[r2SCAN+rVV10] InGaZnO4 glass, reaction In-O + NH3 → In-NH2 + H-O of one molecule with one In-O bond, one In–O bond (2.09 Å, chosen for a low saddle-point energy), In under attack 5-fold coordinated by O, leaving O shared by 1 Zn and 2 In at 93° and 132° to the bond (remark: this method missed its lab check on reaction energies; a learned potential made the glass; other bonds change too; the search is unsure in glasses with a metal; includes a lasting rearrangement of the glass): product-state energy with the free molecule plus empty glass as the zero of energy (negative = more stable) = 0.27 eV
[RPBE//rev-vdW-DF2] Zn(C2H5)(acac)(ads) → Zn(C2H5)(ads) + acac(ads) on Pt(111), acac: acetylacetonate (remark: this method puts whole depositions too far uphill; a bond is so stretched that an adsorbate may be little more than its pieces; a pose with a barely broken bond is lower): reaction energy with each species adsorbed separately = 0.06 eV
[r2SCAN on r2SCAN+rVV10 geometries] hydrogenated amorphous silicon, with 10% H (modelled as H12Si108), reaction Si-H + NH3 → Si-NH2 + H2 of one molecule with one Si-H bond, mean over 3 typical bonds (remark: the same calculation in r2SCAN+rVV10 missed its lab check on reaction energies; a learned potential made the glass; some cells of the glass have a lower form): reaction energy ΔE (from the isolated molecule and bare glass, byproduct released as gas, negative if favorable) = 0.03 eV
[rev-vdW-DF2] reaction Al(CH3CH(CH2)CH3)(MeCp)* → Al(CH3CH(CH2)CH3)* + (MeCp)* on Al/Sc-terminated Al3Sc(111) (remark: this method puts whole depositions too far uphill): reaction energy with each species adsorbed separately = -0.89 eV
[rev-vdW-DF2] CH3OH* → CH3* + OH* on PF3-precovered Ir(111) (2.9 PF3/nm²), surface cell area 1.03 nm² (remark: not checked against measurements): reaction energy with each species adsorbed separately = -0.01 eV
[optB88-vdW//rev-vdW-DF2] reaction Hf(CH3O)(MeCp)2(NH)* → Hf(CH3O)(MeCp)2* + NH* on Hf/N-terminated HfN(100) (remark: this method puts whole depositions too far uphill): reaction energy with each species adsorbed separately = 1.09 eV
[rev-vdW-DF2] CH3CH(CH3)OH* → CH3CH(CH3)O* + H* on the Si/Ti-terminated C54-TiSi2(131) surface (lattice parameters a < b < c) (remark: not checked against measurements): reaction energy with each species adsorbed separately = -0.73 eV
[r2SCAN+rVV10//rev-vdW-DF2] the reaction CH3CH2OH* → CH2CH2OH* + H* on Mo(110) precovered with 1.8 CH2CHCHCH2 per nm², 1.12 nm² cell (remark: not checked against measurements; the layer has a lower arrangement that the search missed): reaction energy with each species adsorbed separately = -0.76 eV
[rev-vdW-DF2//r2SCAN+rVV10] α-cristobalite SiO2(101) with 4.9 single silanols per nm², reaction O-AlMe(OiPr)* + OH → O-AlMe(OCMe2)* + H2O (hydrogen abstraction by a radical; following O-H* + AlMe2(OiPr) → O-AlMe(OiPr)* + CH4; the grafted Al is bonded to one O and one OH of the surface), 1.63 nm² cell (remark: not checked against measurements): ΔE_rxn (separated reactants → separated products) = -1.23 eV, ΔE (separated reactants → adsorbed products, before desorption) = -1.88 eV, E_des of the gas-phase product = 0.65 eV
[RPBE//rev-vdW-DF2] the reaction RhCl(CO)2* + BH2* → Rh(CO)2* + BH2Cl* on Rh(100) (remark: this method puts whole depositions too far uphill): reaction energy with each species adsorbed separately = 0.60 eV
[optB88-vdW//rev-vdW-DF2] AlF2I* dissociation to AlF2* + I* on the (110) face of Al-terminated D0₂₃ (ZrAl3-type) ZrAl3 (remark: this method puts whole depositions too far uphill): reaction energy with each species adsorbed separately = 0.04 eV
[optB88-vdW//rev-vdW-DF2] reaction Al(CH3CH(CH2)CH3)3* → Al(CH3CH(CH2)CH3)2* + CH3CH(CH2)CH3* on Al/Cu-terminated θ-CuAl2(101) (remark: this method puts whole depositions too far uphill): reaction energy with each species adsorbed separately = -0.55 eV